Simulation summary

clean (0001) facet of Ru, bis(diethylamino)silane adsorbed on a full inhibitor layer of butanethiol (bound by BuSH → C4H9S* + ½ H2; 5.7 per nm²), A = 1.57 nm², P = 10 Pa / transition-state theory on optB88-vdW//r2SCAN+rVV10 (remark: not checked against measurements; with estimated vibrations) / log10 of the equilibrium fractional coverage by the intact molecule, ignoring reactions (250 °C): -7.9
α-cristobalite SiO2(101) with 4.9 single silanols per nm², reaction O-H* + HfCp(NMe2)3 → O-Hf(C5H5)(NMe2)2* + HNMe2 (HfCp(NMe2)3 = (cyclopentadienyl)tris(dimethylamido)hafnium), 1.63 nm² cell / ωB97M-V//r2SCAN+rVV10 (remark: r2SCAN+rVV10 missed its lab check on barriers; a lower path may exist) / activation barrier (from the adsorbed state): 0.15 eV / transition-state energy (relative to the separated reactants): -0.98 eV
aminated m-HfO$_2$(001) with 3.8 bridging NH$_2$/nm² and 3.8 bridging OH/nm², MoOCl4 adsorbed, A = 1.06 nm² per cell / transition-state theory on r2SCAN+rVV10 (remark: not checked against measurements; the slab has a lower form) / Arrhenius activation energy of molecular desorption (250 °C): 1.22 eV / log10 of the prefactor of molecular desorption in s⁻¹ (250 °C): 18.1 / log10 of the rate constant of molecular desorption in s⁻¹ (150 °C): 3.6 / log10 of the rate constant of molecular desorption in s⁻¹ (250 °C): 6.4 / log10 of the rate constant of molecular desorption in s⁻¹ (350 °C): 8.3 / log10 of the rate constant of molecular desorption in s⁻¹ (450 °C): 9.6
TiN(111), with a full layer of O in the places of the next N, and H on one O in three, HfCl4 adsorbed on a full inhibitor layer of 3-hexyne (bound by hexyne + H* → C6H11*; 3.1 per nm²), 1.62 nm² cell, gas at 10 Pa / transition-state theory on rev-vdW-DF2//r2SCAN+rVV10 (remark: not checked against measurements; with estimated vibrations) / log10 of the equilibrium fractional coverage by the intact molecule, ignoring reactions (250 °C): -9.8
bare W(110), reaction MoCl5 → MoCl5* (between the inhibitors) at a full inhibitor layer of butanethiol (bound by BuSH → C4H9S* + ½ H2; 6.1 per nm²), less one molecule per cell,, 1.48 nm² cell / rev-vdW-DF2//r2SCAN+rVV10 (remark: not checked against measurements; the inhibitors move aside, over an unknown barrier; the reference layer relaxed to a lower form) / reaction energy (from the separated reactants to the adsorbed products): -3.82 eV
clean (100) facet of Cu, bis(ethylcyclopentadienyl)ruthenium adsorbed on a full inhibitor layer of butanethiol (bound by BuSH → C4H9S* + ½ H2; 5.9 per nm²), less one molecule per cell,, A = 1.01 nm² per cell / transition-state theory on r2SCAN+rVV10 (remark: not checked against measurements; crowded by its periodic images; the reference layer relaxed to a lower form; with estimated vibrations) / Arrhenius activation energy of molecular desorption (250 °C): 0.58 eV / log10 of the prefactor of molecular desorption in s⁻¹ (250 °C): 18.2 / log10 of the rate constant of molecular desorption in s⁻¹ (150 °C): 11.3 / log10 of the rate constant of molecular desorption in s⁻¹ (250 °C): 12.6